First-principles data

Calculations on LaYCu4 in Immm, #71 with r²SCAN yield an intensity reflection coefficient at 450 nm of 42 %, an intensity reflection coefficient at 550 nm of 63 %, an intensity reflection coefficient at 633 nm of 76 % and an intensity reflection coefficient at 650 nm of 77 %.